Simulation summary

PET-MAD-S 1.6 (machine-learned potential) gives monoclinic Sn₅GeSe₆ in No. 12 a formation energy of -0.4 eV per atom.
PET-OMat-S (machine-learned potential) predicts that tetragonal SrGa₂S₄ in No. 97 has a formation energy of -1.1 eV per atom.
PET-OMat-S (machine-learned potential) predicts that tetragonal Pd₄AuGaP in No. 123 has a formation energy of -0.5 eV per atom.
hybrid DFT (HSE06) predicts that tetragonal ordered MgPbSe₀.₅Te₁.₅ in No. 115 has a formation energy of -0.7 eV per atom.
DFT (LDA) predicts that trigonal TlGa₄AlP₆ in No. 156 has a formation energy of -0.3 eV per atom.
MACE-MPA-0+D3(BJ) (machine-learned potential) predicts that Ba3Sr3O2Se4 in C2 has a formation energy of -2.2 eV per atom.
rVV10 gives rhombohedral Sn₂MoSiO₆ in No. 146 a formation energy of -1.9 eV per atom.
hybrid DFT (HSE06) predicts that monoclinic Y₂AgP₂O in No. 12 (remark: doubtful: it includes the strain energy of another functional's geometry) has a formation energy of -1.8 eV per atom.
DFT-PBEsol gives orthorhombic TaW₂Mo in No. 44 a formation energy of -0.1 eV per atom.
MACE-MPA-0 (machine-learned potential) gives Ba3TiZr2O9 in P-3m1 a formation energy of -3.3 eV per atom.
DFT (r2SCAN) gives tetragonal NbW₃ in No. 123 a formation energy of -0.1 eV per atom.
DFT-PBEsol predicts that orthorhombic W₃Ru in No. 71 has a formation energy of 0.2 eV per atom.
Experiment gives VSi2 (P6422) a formation enthalpy of -125.52 kJ/mol (298 K). DFT (r2SCAN) predicts that hexagonal VSi₂ has a formation energy of -0.5 eV per atom.
rMS-RPBEl predicts that trigonal ordered CdBeS₀.₅Se₁.₅ in No. 156 has a formation energy of -0.6 eV per atom.
DFT (LDA) predicts that hexagonal CsLiS in No. 187 has a formation energy of -1.3 eV per atom.
r2SCAN+D4 predicts that rhombohedral As₄Se₃ in No. 166 has a formation energy of -0.1 eV per atom.
r2SCAN+rVV10 predicts that CaMnTe2O8 in C2/m has a formation energy of -1.6 eV per atom.
RPA@r2SCAN gives RbLi2Sb in R-3m a formation energy of -0.7 eV per atom.
DFT-PBEsol gives monoclinic ZnCdInPN₄ in No. 7 a formation energy of -0.3 eV per atom.
DFT (LDA) gives trigonal RbCdInCl₆ in No. 149 (remark: doubtful: it includes the strain energy of another functional's geometry) a formation energy of -1.5 eV per atom.
LAK gives Ti₃GaC₂ MAX phase a formation energy of -0.9 eV per atom.
DFT-PBEsol predicts that orthorhombic NaPH₂ in No. 44 has a formation energy of -0.2 eV per atom.
DFT (LDA) gives cubic YScCuAg in No. 216 a formation energy of -0.3 eV per atom.
hybrid DFT (HSE06) gives tetragonal SrPdAuSi₂ in No. 119 a formation energy of -0.6 eV per atom.